Simulation summary

Zn-doped Σ9 (114)[1-10] symmetric tilt grain boundary in bcc Mo, 1.19 solute atoms/nm² | r2SCAN meta-GGA (remark: this method missed its lab check) | segregation energy at the most favorable segregation site, referenced to the lowest-energy bulk Mo site (negative means segregation is favorable) -0.73 eV